First-principles data

Within DFT (r2SCAN), MgAg<sub>2</sub>SiSe<sub>3</sub>S (space group Cm) is found to have a rms displacement along one axis at 0 K (Ag) of 0.057 Å, a rms displacement along one axis at 0 K (Mg) of 0.064 Å, a rms displacement along one axis at 0 K (Si) of 0.050 Å, a rms displacement along one axis at 0 K (Se) of 0.047 Å and a rms displacement along one axis at 0 K (S) of 0.055 Å.
Within DFT (r2SCAN), ZnMg<sub>2</sub>O<sub>3</sub> (space group Cc) is found to have a rms displacement along one axis at 0 K (Mg) of 0.050 Å, a rms displacement along one axis at 0 K (Zn) of 0.042 Å and a rms displacement along one axis at 0 K (O) of 0.054 Å.
low-temperature GeS<sub>2</sub> (space group Fdd2) was studied in r²SCAN+rVV10, where its rms displacement along one axis at 0 K (Ge) equals 0.044 Å and its rms displacement along one axis at 0 K (S) equals 0.061 Å.
Within DFT (r2SCAN), SbO<sub>2</sub> (space group Pna2<sub>1</sub>) is found to have a rms displacement along one axis at 0 K (Sb) of 0.031 Å and a rms displacement along one axis at 0 K (O) of 0.056 Å.
Within r²SCAN+rVV10, InPSeS<sub>3</sub> (space group P1) is found to have a rms displacement along one axis at 0 K (In) of 0.043 Å, a rms displacement along one axis at 0 K (P) of 0.048 Å, a rms displacement along one axis at 0 K (Se) of 0.048 Å and a rms displacement along one axis at 0 K (S) of 0.058 Å.
AgBiIn4S8 (space group R3m) was studied in DFT (r2SCAN), where its rms displacement along one axis at 0 K (Ag) equals 0.050 Å, its rms displacement along one axis at 0 K (Bi) equals 0.037 Å, its rms displacement along one axis at 0 K (In) equals 0.043 Å and its rms displacement along one axis at 0 K (S) equals 0.053 Å.
Within r²SCAN+rVV10, ZnCdTe<sub>2</sub> (space group Cm) is found to have a rms displacement along one axis at 0 K (Cd) of 0.048 Å, a rms displacement along one axis at 0 K (Zn) of 0.052 Å and a rms displacement along one axis at 0 K (Te) of 0.041 Å.
Within r²SCAN+rVV10, Sb<sub>2</sub>OSe<sub>2</sub> (space group C2/m) is found to have a rms displacement along one axis at 0 K (Sb) of 0.042 Å, a rms displacement along one axis at 0 K (O) of 0.062 Å and a rms displacement along one axis at 0 K (Se) of 0.045 Å.
Within DFT (r2SCAN), BaMnPtO6 (space group P312) is found to have a rms displacement along one axis at 0 K (Ba) of 0.039 Å, a rms displacement along one axis at 0 K (Mn) of 0.038 Å, a rms displacement along one axis at 0 K (Pt) of 0.028 Å and a rms displacement along one axis at 0 K (O) of 0.057 Å.
MnBi<sub>12</sub>O<sub>20</sub> (space group C2) was studied in r²SCAN+U, where its rms displacement along one axis at 0 K (Bi) equals 0.034 Å, its rms displacement along one axis at 0 K (Mn) equals 0.042 Å and its rms displacement along one axis at 0 K (O) equals 0.064 Å.
Within DFT (r2SCAN), Ag<sub>2</sub>SeS<sub>3</sub> (space group Cc) is found to have a rms displacement along one axis at 0 K (Ag) of 0.058 Å, a rms displacement along one axis at 0 K (Se) of 0.046 Å and a rms displacement along one axis at 0 K (S) of 0.058 Å.
Within r²SCAN+U, WP3O9 (space group Cc) is found to have a rms displacement along one axis at 0 K (W) of 0.030 Å, a rms displacement along one axis at 0 K (P) of 0.041 Å and a rms displacement along one axis at 0 K (O) of 0.063 Å.